Formula	Theory	Result
monoclinic zinc metavanadate (10-1)/hexagonal CaAgAs(10-10) heterojunction	r2SCAN+rVV10 with HSE06 band edges	E<sub>v</sub>(ZnV<sub>2</sub>O<sub>6</sub>) - E<sub>v</sub>(CaAgAs) -3.20 eV
orthorhombic strontium hydride (011)/cubic lead sulfide (100) heterojunction	r2SCAN+rVV10 with HSE06 band edges	E<sub>v</sub>(SrH<sub>2</sub>) - E<sub>v</sub>(PbS) -1.82 eV